reaction Rh(CH2CHCHCH2)(Cp)* → Rh(CH2CHCHCH)(Cp)* + H* on Rh(111) precovered with 10.2 O per nm², 1.57 nm² surface supercell / harmonic transition-state theory on rev-vdW-DF2 (remark: this method missed its lab check on clean surfaces' barriers; any barrier to entering the layer is left out; may be too fast, as any rise to the separated fragments isn't counted) / log10 of the reactive sticking probability at 300 °C, assuming no blocking by the layer -2.4
alpha-quartz silicon dioxide, S–Sn defect pair (S_O–Sn_Si), M_tot = 0 μ_B at q = +2, M_tot = 1 μ_B at q = +1, metastable state at q = +2 / HSE06 (remark: it has rearranged away from the named sites; one charge is never the lowest (negative U); such energies were too low in their lab check) / vertical optical emission energy, conduction band to defect, charge +2 before capture 3.91 eV / Franck-Condon photoionization energy for hole release from charge +2 3.91 eV
a-Ga-Zn-O (cation ratio Ga:Zn = 2:1), Ga atom (bonded to 4 O; 3.91 Å from the defect) at interstitial H (charge -1; as a hydroxyl; nearest metals Ga at 2.4 Å, Zn at 2.4 Å, Zn at 2.5 Å, Ga at 3.0 Å and Ga at 3.4 Å) / r2SCAN (remark: not checked against measurements; a learned potential made the glass; metals trap two of the electrons; includes a lasting rearrangement of the glass; without the cell's charged background, about 0.2 eV higher per unit of positive charge; with the core hole its sign may differ) / initial-state ΔBE(Ga 1s) vs. the Ga mean in the defect-free film -0.03 eV / initial-state gallium 1s core-electron binding energy minus that of the same atom without the defect -0.29 eV
GaSb (space group F-43m) doped with Zn to 1.1×10²¹ cm⁻³ (6.25% substitution of Ga), regular array of uncharged dopant atoms, r2SCAN+rVV10-optimized cell of the undoped host, spin-orbit effects omitted / r2SCAN (remark: not checked against measurements) / E_VBM − E_F of the pure host at equal hole concentration with a homogeneous compensating background charge 0.385 eV
monoclinic HfO2 [P21/c], Nb on Hf's site next to a vacancy of O, charge -1, spin 1, on the O site with 4 Hf at a mean 2.20 Å, about C1 symmetry, nucleus: Hf with 7 O at 2.04 to 2.26 Å, 3.41 Å from the atom with the most spin / DD-PBE0 on HSE06 geometries / spin-up minus spin-down electron count in the atom's Voronoi cell 0.007 electrons
hexagonal MoSi2(10-11) surface (Si-terminated) containing one Sc-on-Mo point defect at a depth of 4.6 Å / rev-vdW-DF2 (remark: this method missed its lab check on pure metals) / substitutional energy of Sc at the Mo site (μ_Sc and μ_Mo from the pure solids) 0.37 eV
third transition state in the aqueous cleavage of the Ge-Ge bond of GeH3-GeH3 (a cluster model of germanium) by F⁻ with NH4⁺, 3 further explicit waters, etchant at 1 mol/L, its parts already together, direct path with no adduct; at this point: H transfer / B3LYP-D4/C-PCM / distance between the central Ge and the leaving Ge 4.379 angstrom / absolute value of the imaginary frequency 1330 cm-1
aqueous-phase acidic Si–Cl hydrolysis with H3O⁺ in a Si(SiH3)3–Cl cluster representing silicon after halogen etching, associative attack at 1 molar etchant, with 2 more water molecules included explicitly / r2SCAN-D4/SMD//B3LYP-D4 (remark: this method missed its lab check; probably too high, as the hydronium must stay beside the bond) / ΔG(separated reactants → reactant complex) at 25 °C 35.0 kJ/mol / G(adduct intermediate) − G(separated reactants) at 25 °C 77.0 kJ/mol / free energy of the product complex with respect to the isolated reactants at 25 °C 68.2 kJ/mol